Compound & Space group & Case & Method & Remark & Result & measured \\
\hline
CuIn$_2$O$_4$ & No. 227 & neutral interstitial In, 28-atom cell, from the pure elements & DFT-LDA & doubtful: it includes the strain energy of another functional's geometry & formation energy -3.1 eV & - \\
Ru$_2$Al$_3$ & No. 139 & (001) facet, 21.4 Å film & DFT-LDA & - & E$_{vac}$ − E$_F$ 3.4 eV & - \\
TaMoCN & No. 156 & (11$\bar{2}$0) facet, 7.3 Å film & GGA-PBE & doubtful & N(E$_F$) 0.328 states/eV per atom & - \\
MgZn5O6 & P3m1 & neutral O vacancy (site 4 of 6), 36-atom cell, from the pure elements & GGA-PBEsol & - & formation energy 3.8 eV & - \\
TaNbO$_5$ & No. 26 & neutral Ta vacancy, 28-atom cell, from the pure elements & RPBE & doubtful: it includes the strain energy of another functional's geometry & formation energy 17.4 eV & - \\
Sc$_4$InN$_5$ & No. 87 & - & GGA-PBEsol & - & unit cell dimension a 7.126 Å; c 4.493 Å; theoretical density 5.308 g/cm^3; average nearest-neighbor distance 2.188 Å; shortest interatomic distance 2.174 Å & - \\
1T-TiSSe & - & - & GGA-PBEsol & - & N(E$_F$) 0.225 states/eV per atom; mean Fermi speed 3.017 10⁵ m/s & - \\
HfZrO$_4$ & No. 119 & (100) facet, 8.0 Å film & HSE06@PBE & - & ionization potential (IP) 8.0 eV & - \\
InGaAlN3 & P3m1 & (11-20) surface, 4.9 Å film & GGA-PBE & - & calculated band-gap energy 0.7 eV & - \\
HfSeTe & - & Cl at the Te position in a sheet, 25% Cl & GGA-PBE & doubtful & E$_{vac}$ − E$_F$ 4.4 eV & - \\
Li$_2$AlBS$_4$ & No. 82 & - & GGA-PBE & - & formation energy from the elements -1.0 eV atom⁻¹ & - \\
Co$_3$NiB$_2$ & No. 42 & (110) facet, 5.4 Å film & GGA-PBE & - & average nearest-neighbor distance 2.031 Å; separation of the film's two opposite outermost atomic planes 4.562 Å; shortest interatomic distance 1.966 Å & - \\
ε-HfH2 & I4/mmm & Sn substituting for Hf, 1 in 16 & r2SCAN+rVV10 & - & electronic density of states near the Fermi level (within about 0.4 eV) 0.227 states/eV per atom & - \\
Ge$_2$Sc$_2$Se$_5$ & No. 164 & free-standing 2D crystal, 1 layer & PET-OMat-S (machine-learned potential) & doubtful: it includes the strain energy of another functional's geometry & formation energy from the elements -1.0 eV atom⁻¹ & - \\
BaTe$_3$ & No. 113 & - & GGA-PBE & - & calculated band-gap energy 0.8 eV & - \\
W$_3$Ag$_2$ & No. 69 & - & EAM (force field) & without LO-TO splitting & highest Γ-point phonon frequency 223 cm⁻¹ & - \\
Sc$_2$In$_3$AlN$_6$ & - & (010)-oriented slab, about 10 Å thick (on the ordered crystal's own axes), with Sb for the outermost N & DFT-LDA & - & calculated band-gap energy 0.0 eV & - \\
Zn$_3$InAlO$_6$ & No. 160 & neutral O vacancy (site 6 of 6), 33-atom cell, from the pure elements & DFT-LDA & doubtful: it includes the strain energy of another functional's geometry & formation energy 4.8 eV & - \\
wurtzite CdS & - & (11$\bar{2}$0) facet, 10.3 Å film & r²SCAN & - & electron affinity 4.2 eV & CdS (P63mc): electron affinity 4.5 eV (approximate value) \\
Cu$_2$Al$_3$ & No. 164 & (10$\bar{1}$0) facet, 14.4 Å film & GGA-PBE & - & surface energy per unit area 1.4 J m⁻² & - \\
CdMgO2 & R-3m & (10-10) surface, 5.4 Å film & HSE03 & - & electron affinity 3.3 eV & - \\
Ag$_6$InSn & No. 123 & Pb at the In position, 1 in 4 & GGA-PBE & doubtful: the k-mesh, or the interpolation on it, may be too coarse & electronic density of states near the Fermi level (within about 0.4 eV) 0.257 states/eV per atom & - \\
TiRuGe & No. 129 & (001) facet, 12.1 Å film & GGA-PBEsol & - & E$_{vac}$ − E$_F$ 3.9 eV & - \\
HfTiO$_4$ & No. 113 & (100) facet, 7.0 Å film & DFT-LDA & - & average nearest-neighbor distance 1.895 Å; separation of the film's two opposite outermost atomic planes 6.639 Å; shortest interatomic distance 1.802 Å & - \\